Calculated properties

Cu₂GaBS₄ in I-4, #82 / the Bethe-Salpeter equation for an X-ray absorption spectrum (on r2SCAN's bands) / X-ray absorption cross section at the first maximum of the sulfur K edge from the Bethe–Salpeter equation 0.23 Mb
Zn3BeS4 in R3m / the Bethe-Salpeter equation for an X-ray absorption spectrum (on r2SCAN's bands) (remark: at one of S's 4 sites) / X-ray absorption cross section at the first maximum of the sulfur K edge from the Bethe–Salpeter equation 0.30 Mb
La₃AgSnS₇ in P6₃, #173 / the Bethe-Salpeter equation for an X-ray absorption spectrum (on r2SCAN's bands) (remark: at one of S's 3 sites) / X-ray absorption cross section at the first maximum of the sulfur K edge from the Bethe–Salpeter equation 0.20 Mb
Au₂AlBS₄ in I-4, #82 / the Bethe-Salpeter equation for an X-ray absorption spectrum (on r2SCAN's bands) / X-ray absorption cross section at the first maximum of the sulfur K edge from the Bethe–Salpeter equation 0.29 Mb
LiMoS₂ in P-1, #2 / the Bethe-Salpeter equation for an X-ray absorption spectrum (on r2SCAN's bands) (remark: at one of S's 4 sites) / X-ray absorption cross section at the first maximum of the sulfur K edge from the Bethe–Salpeter equation 0.30 Mb
Cu2MgIn2S5 in Cm / the Bethe-Salpeter equation for an X-ray absorption spectrum (on r2SCAN's bands) (remark: at one of S's 5 sites) / X-ray absorption cross section at the first maximum of the sulfur K edge from the Bethe–Salpeter equation 0.28 Mb
CsSnS₃ in P-1, #2, element: S, site: S2 / the Bethe-Salpeter equation for an X-ray absorption spectrum (on r2SCAN's bands) (remark: at one of S's 3 sites) / X-ray absorption cross section at the first maximum of the sulfur K edge from the Bethe–Salpeter equation 0.27 Mb
Cu₂HgSnSeS₃ in Cm, #8, element: S / the Bethe-Salpeter equation for an X-ray absorption spectrum (on r2SCAN's bands) / X-ray absorption cross section at the first maximum of the sulfur K edge from the Bethe–Salpeter equation 0.25 Mb
LuCuS₂ in P3m1, #156 / the Bethe-Salpeter equation for an X-ray absorption spectrum (on r2SCAN's bands) (remark: at one of S's 2 sites) / X-ray absorption cross section at the first maximum of the sulfur K edge from the Bethe–Salpeter equation 0.21 Mb
Bi4MgS7 in Cm / the Bethe-Salpeter equation for an X-ray absorption spectrum (on r2SCAN's bands) (remark: at one of S's 7 sites) / X-ray absorption cross section at the first maximum of the sulfur K edge from the Bethe–Salpeter equation 0.35 Mb
NaTlS3 in Cmc21 / the Bethe-Salpeter equation for an X-ray absorption spectrum (on r2SCAN's bands) (remark: at one of S's 2 sites) / X-ray absorption cross section at the first maximum of the sulfur K edge from the Bethe–Salpeter equation 0.29 Mb
Cu3PS4 in Pmn21 / the Bethe-Salpeter equation for an X-ray absorption spectrum (on r2SCAN's bands) (remark: at one of S's 3 sites) / X-ray absorption cross section at the first maximum of the sulfur K edge from the Bethe–Salpeter equation 0.24 Mb